Calculated properties

Formula & Case & Theory & Remark & Spin-up specific resistance [fΩ m²] & RA_↓ [fΩ m²] \\
\hline
Mo-doped Σ5 (210)[001] symmetric tilt grain boundary in fcc Cu & sitting substitutionally on Cu positions, solute excess counted as 1.17 solute atoms per nm² & r²SCAN + Landauer transport & this method missed its lab check on pure metals' clean boundaries; what a magnetic solute adds depends strongly on the functional; the functionals differ on the solute's moment; may not be converged & 0.804 & 0.788 \\